Computed values

r2SCAN run on Cd₆MgMnS₄Se₄ in P2/m finished: V/N = 21.0 Å3/atom
PET-OMat-S+D3(BJ) (machine-learned potential) run on Ga2Ge2TeS in P2/m finished: V/N = 24.8 Å3/atom
PET-OMat-S (machine-learned potential) run on InLaScZn in P4₂/mmc finished: V/N = 25.5 Å3/atom
PBEsol run on Ta2CrWN2 in P4mm finished: V/N = 11.5 Å3/atom
PET-OMat-S (machine-learned potential) run on O₁₂V₆W in R-3 finished: V/N = 10.8 Å3/atom
SevenNet-l3i5 (machine-learned potential) run on Sb₄Sc₃Y in Cmmm finished: V/N = 26.7 Å3/atom
r2SCAN run on Fe2SiGe in P21 finished: V/N = 11.7 Å3/atom
HSE06+D3 run on Br₂Cd in R-3m finished: V/N = 30.0 Å3/atom